Calculated properties

At the r²SCAN level, GaAl3As2P2 in Pm shows a shear modulus (Hill average) of 49.64 GPa, a Young's modulus (Hill average) of 124.1 GPa, a Poisson's ratio (Hill average) of 0.250, a Vickers hardness (empirical estimate) of 7.496 GPa, a longitudinal speed of sound in a polycrystal of 6.536 km/s and a transverse speed of sound in a polycrystal of 3.774 km/s.

According to GGA-PBEsol, trigonal Na4Se3S in P3m1, trigonal has a shear modulus (Hill average) of 13.00 GPa, a Young's modulus (Hill average) of 33.37 GPa, a highest zone-centre vibration of the computed cell of 338.6 cm⁻¹, an energy of mixing from NaSe and NaS in the P63/mmc structure of 6.746 meV/atom, a Poisson's ratio (Hill average) of 0.283 and a longitudinal speed of sound in a polycrystal of 3.702 km/s.

At the PET-OMat-S (machine-learned potential) level, PdCu2Sn2 in P-6m2 shows a shear modulus (Hill average) of 28.16 GPa, a Young's modulus (Hill average) of 76.98 GPa, an elastic constant C11 of 142.2 GPa, an elastic constant C12 of 99.81 GPa, an elastic constant C13 of 49.06 GPa and an elastic constant C33 of 188.4 GPa.

At the MACE-MPA-0 (machine-learned potential) level, monoclinic Zr6C4NO in C2/m, monoclinic shows a shear modulus (Hill average) of 161.8 GPa, a Young's modulus (Hill average) of 398.9 GPa, a highest zone-centre vibration of the computed cell of 616.7 cm⁻¹, an energy of mixing from Zr6C5O and Zr6N5O in the C2/m structure of -31.14 meV/atom, a Poisson's ratio (Hill average) of 0.233 and a longitudinal speed of sound in a polycrystal of 8.310 km/s.

According to MACE-MPA-0 (machine-learned potential), Mg4ZnCdO6 in C2 has a shear modulus (Hill average) of 80.01 GPa, a Young's modulus (Hill average) of 202.9 GPa, a highest zone-centre vibration of the computed cell of 534.2 cm⁻¹, an energy of mixing from Mg2ZnO3 and Mg2CdO3 in the C2/c structure of 8.661 meV/atom, a Poisson's ratio (Hill average) of 0.268 and a longitudinal speed of sound in a polycrystal of 7.159 km/s.

At the SevenNet-0 (machine-learned potential) level, orthorhombic Hf3Fe in Cmcm, orthorhombic shows a shear modulus (Hill average) of 10.69 GPa, a Young's modulus (Hill average) of 30.92 GPa, a highest zone-centre vibration of the computed cell of 193.3 cm⁻¹, a Poisson's ratio (Hill average) of 0.446, a longitudinal speed of sound in a polycrystal of 2.953 km/s and a transverse speed of sound in a polycrystal of 0.921 km/s.

According to SevenNet-l3i5 (machine-learned potential), tetragonal Zr4Zn3Al in P4/mmm, tetragonal has a shear modulus (Hill average) of 28.86 GPa, a Young's modulus (Hill average) of 79.33 GPa, an elastic constant C11 of 124.7 GPa, an elastic constant C12 of 100.4 GPa, an elastic constant C13 of 98.58 GPa and an elastic constant C33 of 109.1 GPa.

At the GGA-PBEsol level, trigonal SrCaAg2As2 in P-3m1, trigonal shows a shear modulus (Hill average) of 33.83 GPa, a Young's modulus (Hill average) of 85.13 GPa, an elastic constant C11 of 139.4 GPa, an elastic constant C12 of 60.13 GPa, an elastic constant C13 of 28.01 GPa and an elastic constant C33 of 66.63 GPa.